Simulation summary

According to r2SCAN+rVV10, a t-ZrO₂ (100) slab in vacuum (P42/nmc, 8 cation layers) (indices w.r.t. 3.6×3.6×5.2 Å cell, O swapped for 2 Cl on both sides, 1× per side per 37 Å²) (remark: not checked against measurements) has a deviation of the cation interplanar spacing d_1,2 from its bulk value (planes indexed from the surface, averaged over the two film surfaces) of -13.1 %, a deviation of the cation interplanar spacing d_2,3 from its bulk value (planes indexed from the surface, averaged over the two film surfaces) of 7.8 %, a deviation of the cation interplanar spacing d_3,4 from its bulk value (planes indexed from the surface, averaged over the two film surfaces) of -2.6 % and a deviation of the cation interplanar spacing d_4,5 from its bulk value (planes indexed from the surface, averaged over the two film surfaces) of 2.2 %.

At the r2SCAN+rVV10 level, a freestanding (1̄11)-oriented monoclinic HfO₂ (P21/c) thin film with a thickness of 2 cation layers (unpassivated) (remark: this method missed its lab check) shows a deviation of the cation interplanar spacing d_1,2 from its bulk value (planes indexed from the surface, averaged over the two film surfaces) of 0.8 %.

At the r2SCAN+rVV10 level, a t-Hf₀.₅Zr₀.₅O₂ (101) slab in vacuum (P42/nmc, 5 cation layers) (3 H₂O adsorbed on each side of the slab per 45 Å² cell, Hf and Zr on alternating planes, indexed to a 3.6 × 3.6 × 5.2 Å bulk cell) (remark: not checked against measurements; it may have no barrier to the lower form; sensitive to the arrangement of H; only metastable) shows a (d_1,2 − d_bulk)/d_bulk for cation planes numbered from the face with higher E_vac of 3.1 %, a (d_2,3 − d_bulk)/d_bulk for cation planes numbered from the face with higher E_vac of 1.1 %, a (d_3,4 − d_bulk)/d_bulk for cation planes numbered from the face with higher E_vac of 1.0 % and a (d_4,5 − d_bulk)/d_bulk for cation planes numbered from the face with higher E_vac of 2.2 %.